NbScSi in I4/mmm, #139 by r²SCAN → density of states within about 0.2 eV of the Fermi energy 1.020 states/eV per atom
NiMnF6 in R-3, #148, Mn_Ni^{0}, 32-atom supercell by DD-RSH-CAM (remark: doubtful) → computed width of the largest electronic gap close to EF 2.418 eV
lead(II) telluride (PbTe) in P63/mmc, #194, (11-20) surface plane, t_film = 6.7 Å by DFT-LDA → vacuum work function 4.57 eV [experiment: PbTe (cubic, Fm-3m): work function 5 eV (298 K)]
HfTa3N6 in P21/m by r²SCAN → density of states within about 0.4 eV of the Fermi energy 0.216 states/eV per atom
InLaF6 in Fm-3m, #225, H_i^{0}, 32-atom supercell by HSE → computed width of the largest electronic gap close to EF 6.149 eV, computed electronic gap between occupied and empty levels 6.149 eV, net magnetic moment of the simulation cell (spin only) 1 Bohr magnetons, largest single-site spin moment (m_max) 0.921 Bohr magnetons
FeLa in R-3m, #166 by HSE → computed bandgap energy 0.00 eV
MnCo2Al in Fm-3m, Zn substituting for Co, 1 in 16 by r²SCAN → density of states within about 0.4 eV of the Fermi energy 0.561 states/eV per atom, spin polarization near the Fermi level 26.34 %, net magnetic moment of the simulation cell (spin only) 35.44 Bohr magnetons, largest single-site spin moment (m_max) 3.052 Bohr magnetons
Sc8Te3Se in Amm2, #38 by rMS-RPBEl → density of states within about 0.4 eV of the Fermi energy 0.844 states/eV per atom
β-Al9Mn3Si, Cd_Al (13-fold site), 1 out of 18 by r2SCAN+rVV10 (remark: doubtful: the moment doesn't fit the electron count, so bands are partly filled on this k-mesh) → computed electronic gap between occupied and empty levels 0.000 eV
Sr8Sb5Te in I-4, #82, Vac_Sr^{0} (site 2 of 2), relative to the pure elements, supercell of 28 atoms by GGA-PBEsol → ΔEf 3.56 eV
Mg2SSe in Pmmn, #59, (010) surface plane, t_film = 10.6 Å by SCAN → ionisation energy 5.31 eV
Ag2RhSr4, slab cut parallel to the (110) plane, thickness t ≈ 13 Å (ordered-cell indices) by r²SCAN → density of states within about 0.2 eV of the Fermi energy 0.629 states/eV per atom
Mo3V in Fm-3m, #225, (110) surface plane, t_film = 4.4 Å by DFT-LDA → density of states within about 0.2 eV of the Fermi energy 1.284 states/eV per atom
copper germanate (CuGeO3), 2D form by BLYP → largest single-site spin moment (m_max) 0.599 Bohr magnetons
Cu2ZnAlSe4 in I-42m, neutral Zn-on-Se antisite, 32-atom cell by HSE → density of states within about 0.4 eV of the Fermi energy 0.315 states/eV per atom
SnAu2SrSe4 in I222, #23 by PET-OMat-S (machine-learned potential) → lowest optical phonon frequency at Γ (imaginary shown as negative) 23.06 cm⁻¹
RuRh3 in I4/mmm by r2SCAN+rVV10 (remark: doubtful: it includes the strain energy of another functional's geometry) → formation enthalpy 0.03 eV per atom
SnCu2Cl6, Au_Cu in a sheet, 1 out of 8 by r2SCAN+D3(BJ)-ATM → electron affinity (EA) 4.99 eV
CaF2-type nickel disilicide, Mo_Ni, 1 out of 16 by r2SCAN+rVV10 (remark: doubtful) → density of states within about 0.4 eV of the Fermi energy 0.266 states/eV per atom
Al16Ir7Ti6 in Fm-3m, #225 by r²SCAN (remark: doubtful) → density of states within about 0.4 eV of the Fermi energy 0.497 states/eV per atom
dihafnium nitride (Hf2N) in Pnnm, #58, (001) surface plane, t_film = 8.0 Å by HSE → computed bandgap energy 0.00 eV
Hf2CBi in P63/mmc, #194 by SevenNet-0 (machine-learned potential) → Hill shear modulus 47.37 GPa, Young's modulus E in the Hill approximation 125.5 GPa, C11 206.0 GPa, C12 88.73 GPa, C13 78.76 GPa, C33 172.2 GPa
Y2Sb in P4/nmm, #129, (001) surface plane, t_film = 8.4 Å by GGA-PBEsol → surface energy γ 0.91 J m⁻²
Zn3Mg3Se4Te2 in P3m1, #156 by HSE → computed width of the largest electronic gap close to EF 1.933 eV, computed electronic gap between occupied and empty levels 1.933 eV